Calculated properties

α-Fe (111) surface, 5.6 Å film | PBEsol | average nearest-neighbor distance 2.345 Å | extent of the slab's atomic coordinates along the surface normal 4.628 Å
trigonal AlIn₂PAs₂ (112̄0) surface [P3m1, #156], 8.4 Å film | HSEsol | calculated band gap 1.86 eV